DFT results

formula, space group, case, functional, result
CaSr2Te3, Immm, -, r2SCAN+rVV10, Sr-projected mean phonon frequency 110 cm-1; Ca-projected mean phonon frequency 146 cm-1; Te-projected mean phonon frequency 91 cm-1
CoN2Sr2, I4/mmm, temperature: 600 K, r²SCAN, lattice thermal conductivity κL 3.6 W/(m K); phonon thermal conductivity of the isotopically pure crystal 3.6 W/(m K); lattice thermal conductivity including grain-boundary scattering (100 nm grains) 3.0 W/(m K); lattice thermal diffusivity 1.7 mm²/s; heat capacity at constant volume (Cv) 2.13 MJ/(m³ K); heat-capacity-weighted anharmonic linewidth (% of frequency) 4.4